Computed values

With MACE-MPA-0 (machine-learned potential), we obtain for EuPtAl2 (R-3m) a lowest q = 0 optical phonon frequency ν_opt (minus sign if imaginary) of 52.92 1/cm.
With PBEsol, we obtain for PbSnZnSe3 (I4mm) a lowest q = 0 optical phonon frequency ν_opt (minus sign if imaginary) of -106.1 1/cm.
With MACE-MPA-0 (machine-learned potential), we obtain for Nb2WCo5 (Imm2) a lowest q = 0 optical phonon frequency ν_opt (minus sign if imaginary) of 81.21 1/cm.
Calculations on NiGe4 (P3121) with SevenNet-l3i5 (machine-learned potential) yield a lowest q = 0 optical phonon frequency ν_opt (minus sign if imaginary) of 45.74 1/cm.
With PET-MAD-S 1.6 (machine-learned potential), we obtain for Li2RaTiSe4 (I-42m) a lowest q = 0 optical phonon frequency ν_opt (minus sign if imaginary) of 56.99 1/cm.
With PBEsol, we obtain for Rb2SrF2I2 (I4/mmm) a lowest q = 0 optical phonon frequency ν_opt (minus sign if imaginary) of 22.18 1/cm.
Calculations on Ga2TeS (R3m) with rev-vdW-DF2 yield a lowest q = 0 optical phonon frequency ν_opt (minus sign if imaginary) of 57.34 1/cm.
With PBEsol, we obtain for Ba2InBi5 (I4mm) a lowest q = 0 optical phonon frequency ν_opt (minus sign if imaginary) of 19.52 1/cm.
Calculations on C2H8N4O3 (P21/c) (pressurized to 0.5 GPa) with PET-OMat-S+D3(BJ) (machine-learned potential) yield a lowest q = 0 optical phonon frequency ν_opt (minus sign if imaginary) of 55.87 1/cm.
With PET-OMat-S (machine-learned potential), we obtain for TaNbN (P4/nmm) a lowest q = 0 optical phonon frequency ν_opt (minus sign if imaginary) of 87.76 1/cm.
Calculations on Fe2NiPtGe8 (Immm) with SevenNet-l3i5 (machine-learned potential) yield a lowest q = 0 optical phonon frequency ν_opt (minus sign if imaginary) of -48.29 1/cm.
With PET-OMat-S (machine-learned potential), we obtain for AgCu2Bi4 (R-3m) a lowest q = 0 optical phonon frequency ν_opt (minus sign if imaginary) of 39.05 1/cm.
With PET-OMat-S (machine-learned potential), we obtain for Cu3AuZn (C2/c) a lowest q = 0 optical phonon frequency ν_opt (minus sign if imaginary) of 45.09 1/cm.
Calculations on PtCoAl (P63/mmc) with PBEsol yield a lowest q = 0 optical phonon frequency ν_opt (minus sign if imaginary) of -91.93 1/cm.
Calculations on cinnabar-type mercury selenide with rev-vdW-DF2 yield a lowest q = 0 optical phonon frequency ν_opt (minus sign if imaginary) of 28.83 1/cm.
Calculations on Cr2FeGa (F-43m) with PBEsol (remark: doubtful) yield a lowest q = 0 optical phonon frequency ν_opt (minus sign if imaginary) of 123.5 1/cm.
With HSE06, we obtain for PtPdGeSi (P4mm) a lowest q = 0 optical phonon frequency ν_opt (minus sign if imaginary) of 112.3 1/cm.
With PBEsol, we obtain for Ba2NbO4 (I4/mmm) a lowest q = 0 optical phonon frequency ν_opt (minus sign if imaginary) of 89.73 1/cm.
With PET-OMat-S (machine-learned potential), we obtain for Cs3MoO8 (I-42m) a lowest q = 0 optical phonon frequency ν_opt (minus sign if imaginary) of 45.22 1/cm.
Calculations on UGeO4 (I41/amd) with SevenNet-l3i5 (machine-learned potential) yield a lowest q = 0 optical phonon frequency ν_opt (minus sign if imaginary) of 83.53 1/cm.
Calculations on Pb2AlBiO6 (Fm-3m) with SOGGA yield a lowest q = 0 optical phonon frequency ν_opt (minus sign if imaginary) of -159.6 1/cm.
Calculations on Fr3KBr4 (Cmmm) with PBEsol yield a lowest q = 0 optical phonon frequency ν_opt (minus sign if imaginary) of 20.03 1/cm.
Calculations on C20H12N4S4 (C2/c) (pressurized to 3 GPa) with PET-OMat-S+D3(BJ) (machine-learned potential) yield a lowest q = 0 optical phonon frequency ν_opt (minus sign if imaginary) of 35.81 1/cm.
With MACE-MPA-0 (machine-learned potential), we obtain for NiCuPTe2 (Cmc21) a lowest q = 0 optical phonon frequency ν_opt (minus sign if imaginary) of 20.32 1/cm.
Calculations on SnC2N4 (Pn-3m) with BLYP yield a lowest q = 0 optical phonon frequency ν_opt (minus sign if imaginary) of -145.8 1/cm.
With PET-OMat-S (machine-learned potential), we obtain for MoNi5Si6 (P4mm) a lowest q = 0 optical phonon frequency ν_opt (minus sign if imaginary) of 87.60 1/cm.
Calculations on Cd5Mg3S7Te (Cm) with PET-OMat-S (machine-learned potential) yield a lowest q = 0 optical phonon frequency ν_opt (minus sign if imaginary) of 37.60 1/cm.
With PBEsol, we obtain for BaP2HfO6 (R-3) a lowest q = 0 optical phonon frequency ν_opt (minus sign if imaginary) of 83.04 1/cm, an average electronic part of the relative permittivity of 4.229, a zero-frequency electronic refractive index (directional average) of 2.056 and a refractive index difference ne − no of -0.111.
With PET-OMat-S (machine-learned potential), we obtain for La2Ni3MnSi4 (P-4m2) a lowest q = 0 optical phonon frequency ν_opt (minus sign if imaginary) of 98.39 1/cm.
With PBEsol, we obtain for HgGa4As4S (R3m) a lowest q = 0 optical phonon frequency ν_opt (minus sign if imaginary) of 26.28 1/cm.
With MACE-MPA-0 (machine-learned potential), we obtain for SrHfSe3 (Cmcm) a lowest q = 0 optical phonon frequency ν_opt (minus sign if imaginary) of -58.29 1/cm.
With PET-OMat-S (machine-learned potential), we obtain for Rb2TlGaCl6 (P4/mmm) a lowest q = 0 optical phonon frequency ν_opt (minus sign if imaginary) of -137.7 1/cm.